Calculated properties

Task: estimate the PBEsol+D3(BJ) result for PbCd3S4 [Cc, No. 9] (remark: doubtful: it includes the strain energy of another functional's geometry).
Answer: E_form -0.59 eV atom⁻¹

Task: estimate the vdW-DF2 result for PdAg3Au3In5 [P3m1, No. 156] (remark: doubtful: it includes the strain energy of another functional's geometry).
Answer: E_form 0.16 eV atom⁻¹

Task: estimate the r2SCAN+rVV10 result for CaNiGe2 [Cmcm, No. 63].
Answer: E_form -0.59 eV atom⁻¹

Q: What does SevenNet-l3i5 (machine-learned potential) give for Co2PtFe4 [I4mm, No. 107]?
A: The E_form is -0.07 eV atom⁻¹.

Task: estimate the hybrid DFT (HSE06) result for Ga3AlBP5 [R3m, No. 160].
Answer: E_form -0.38 eV atom⁻¹

Q: What does hybrid DFT (HSE06) give for InSn2TaO6 [Fm-3m, No. 225] (remark: doubtful: it includes the strain energy of another functional's geometry)?
A: The E_form is -1.72 eV atom⁻¹.

Q: What does hybrid DFT (HSE06) give for In3Se [Imm2, No. 44]?
A: The E_form is -0.19 eV atom⁻¹.

Q: What does MS1 give for C18H4F4N4Se4 [P-1, No. 2] (remark: doubtful: it includes the strain energy of another functional's geometry)?
A: The E_form is -0.05 eV atom⁻¹.

Q: What does DFT (r2SCAN) give for Ni9AuPb2 [P4/mmm, No. 123]?
A: The E_form is 0.17 eV atom⁻¹.

Task: estimate the hybrid DFT (HSE06) result for ordered Si0.5Ge0.5O2 [I-4, No. 82].
Answer: E_form -2.35 eV atom⁻¹

Q: What does SCAN give for Ti7NbS8 [P-6m2] (remark: doubtful: it includes the strain energy of another functional's geometry)?
A: The E_form is -1.60 eV atom⁻¹.

Task: estimate the optPBE-vdW result for Ru4PtNi [Cm, No. 8] (ordered, space group Cm, 50% unlike pairs) (remark: doubtful: it includes the strain energy of another functional's geometry).
Answer: E_form 0.09 eV atom⁻¹